Computed values

With BEEF-vdW, we obtain for LaSc3As2P2 in Cmmm (1/1 SL) an electronic density of states near the Fermi level (within about 0.4 eV) of 0.145 states/eV per atom.

Calculations on CrB-type YGe in Cmcm with N12 yield an electronic density of states near the Fermi level (within about 0.4 eV) of 0.494 states/eV per atom.